Calculated properties

Compound & Symmetry & Case & Theory & Remark & Result & experiment \\
\hline
TiSi (0 1 0) surface & Cmmm & thickness t = 12.4 Å & DFT (PBEsol) & - & vacuum work function 3.65 eV & - \\
SiO2 (1 1 0) surface & C222_1 & thickness t = 13.2 Å & SCAN & - & valence band maximum below the vacuum level 6.59 eV & SiO2 (amorphous): ionisation energy 9.4 eV \\
Ti2Ag4KCs3Te8 & Amm2 & - & hybrid DFT (HSE06) & doubtful: it includes the strain energy of another functional's geometry & mixing energy relative to Cs2Ag2TiTe4 and K2Ag2TiTe4 in the P42/mcm structure 1.412 meV atom⁻¹ & - \\
ordered Sc0.75In0.25N (1 0 0) surface & I4/mmm & thickness t = 6.8 Å & DFT (r2SCAN) & - & surface energy σ 1.23 J m⁻² & - \\
In7AlP3As2Sb3 & Pm & - & DFT (PBEsol) & - & calculated energy gap 0.00 eV & - \\
CuCo & P6_3/mmc & - & MEAM (force field) & - & lowest ω_opt(Γ) (< 0 if imaginary) 87.45 1/cm & - \\
LiCl & P3m1 & Br substituting for Cl (BrCl), on 1 of 18 sublattice sites & vdW-DF-cx & doubtful: it includes the strain energy of another functional's geometry & ΔE_sub 0.45 eV & - \\
Au3Li (1 1 1) surface & Pm-3m & thickness t = 6.9 Å & DFT (PBEsol) & - & surface energy σ 0.98 J m⁻² & - \\